Computed values

r²SCAN+D4 gives AlC3Y3 [Pmma] a heat of formation of -0.52 eV per atom.